A neutral vacant aluminum site (Va_Al) (site 1 of 2) in orthorhombic GaAl3Sb4 in Pmm2, No. 25 (32-atom cell) was studied in HSE06 (remark: doubtful: the moment doesn't fit the electron count, so bands are partly filled on this k-mesh), where its calculated width of the largest electronic gap close to EF equals 0.774 eV, its calculated E_LUMO − E_HOMO equals 0.000 eV, its total spin magnetic moment of the cell equals 0.750 μB and its largest local spin magnetic moment μ_spin equals 0.176 μB. Within vdW-DF-cx, Se substituting for Sb (site 2 of 7) in Al8AsSb7 in P3m1 (1 in 21) is found to have a calculated width of the largest electronic gap close to EF of 0.468 eV and a calculated E_LUMO − E_HOMO of 0.000 eV. A neutral vacant oxygen site (Va_O) (site 1 of 3) in monoclinic SrZrGeO5 in C2/c, No. 15 (32-atom cell) was studied in HSE06, where its calculated width of the largest electronic gap close to EF equals 4.443 eV and its calculated E_LUMO − E_HOMO equals 1.110 eV. Within HSE06, a sheet of RhTeCl is found to have a calculated width of the largest electronic gap close to EF of 2.294 eV and a calculated E_LUMO − E_HOMO of 2.294 eV. rhombohedral KNaPb2Br6 in R3, No. 146 was studied in HSE06, where its calculated width of the largest electronic gap close to EF equals 3.456 eV and its calculated E_LUMO − E_HOMO equals 3.456 eV. Substitutional lithium on the magnesium site (Li_Mg) (6-fold site) in orthorhombic Mg2PdO4 in Imma, No. 74 (1 in 16) was studied in HSE06, where its calculated width of the largest electronic gap close to EF equals 1.813 eV, its calculated E_LUMO − E_HOMO equals 0.179 eV, its total spin magnetic moment of the cell equals 1 μB and its largest local spin magnetic moment μ_spin equals 0.194 μB. Within LAK, monoclinic Sr2Bi2O2Se3 in C2/m, No. 12 is found to have a calculated width of the largest electronic gap close to EF of 1.723 eV and a calculated E_LUMO − E_HOMO of 1.723 eV. In the lab, undoped ZnO (hexagonal, P63mc) shows a band gap of 3.3 eV. Within HSE06, substitutional bismuth on the zinc site (Bi_Zn) in wurtzite ZnO in P63mc, No. 186 (1 in 24) is found to have a calculated width of the largest electronic gap close to EF of 2.360 eV and a calculated E_LUMO − E_HOMO of 0.000 eV.